HISS gives an O vacancy near the interface of amorphous SiO2 on amorphous InGaZnO4 (model 2) (4.4 Å into the amorphous InGaZnO4 from interface 2, at a site bonded to 1 Ga + 1 In + 1 Zn, Fermi level at the VBM of amorphous InGaZnO4, against O2 molecules) (remark: one site in one model; a nearby site is lower; a lower state of another sort isn't counted; not checked against measurements) a formation energy (charge +1) of 0.96 eV.
optB88-vdW//rev-vdW-DF2 predicts that Al(N(CH3)3) adsorbed on Al-terminated Al3Ta(110) (remark: the same calculation in rev-vdW-DF2 missed its lab check) has a formation energy (against Al(s), CH4(g), NH3(g) and H2(g)) of 2.17 eV.